Calculated properties

1. NaCeBrCl4 (C2/m): r²SCAN+rVV10 mean Bader charge (Na) 0.89 e, mean Bader charge (Ce) 2.17 e, mean Bader charge (Br) -0.51 e, mean Bader charge (Cl) -0.64 e
2. rhombohedral Sn₂TeS (R-3m, No. 166): r²SCAN+rVV10 reflectance (450 nm) 66 %, reflectance (550 nm) 69 %, reflectance (633 nm) 67 %, reflectance (650 nm) 66 %
3. monoclinic CaV₄S₈ (Cm, No. 8): DFT (r2SCAN) other spins edge below the valence band top 0.45 eV, other spins edge above the conduction band bottom 0.53 eV
4. Mn3N2 (R-3c): DFT (r2SCAN) shear modulus 69.3 GPa, Young's modulus 171 GPa, Poisson ratio 0.23, density 5.96 g/cm³, hydrostatic bulk modulus 106 GPa, universal anisotropy index 0.09